DFT results

| compound | method | remark | adatom–V bond length (shortest) at the most stable site [Å] | h<sub>ad</sub> at the global-minimum site (zero at the clean surface's outermost atom) [Å] | net atomic charge from Bader analysis at the most stable site [e] | adatom spin moment magnitude (Hirshfeld) at the preferred adsorption site [Bohr magnetons] |
|---|---|---|---|---|---|---|
| lone Co ad-atom on V(110) | GGA-PBEsol | functionals disagree on its spin | 2.18 | 1.59 | -0.64 | 0.00 |